| formula | system | method | shortest Al-P bond length between adsorbate and surface [angstrom] | shortest C-Ga bond length between adsorbate and surface [angstrom] | maximum adsorption-induced Al–C bond length change [angstrom] |
|---|---|---|---|---|---|
| AlMe3 adsorbed on bare GaP(110) | coverage 0.80 per nm², intact | r2SCAN+rVV10 | 2.44 | 2.06 | 0.335 |